First-principles data

A surface Ti atom (bonded to 5 N, and to N of the adsorbate; 0.1 Å below the adsorbate-free surface's top heavy atom) beside intact adsorbed SiMe3(NMe2) on bare, unpassivated (100) TiN (coverage 0.86 per nm²) was studied in r²SCAN ΔSCF on r²SCAN+rVV10 geometries (remark: its lab check passed, but had no case like this; its calibration, in a metal, may not carry over), where its BE(Ti 2p3/2) relative to the Fermi edge with single-line experimental calibration equals 454.90 eV. Within PBEsol ΔSCF on r²SCAN+rVV10 geometries, a surface Ti atom (bonded to H and 8 Si, and to C and Al of the adsorbate; 0.1 Å above the adsorbate-free surface's top heavy atom) beside intact adsorbed AlEt3 on bare (001) surface of C54-TiSi₂ (coverage 0.64 per nm²) (remark: its lab check passed, but had no case like this; the thin slab distorts; the surface is metastable, as it has a lower form; its calibration, in a metal, may not carry over) is found to have a BE(Ti 2p3/2) relative to the Fermi edge with single-line experimental calibration of 454.02 eV.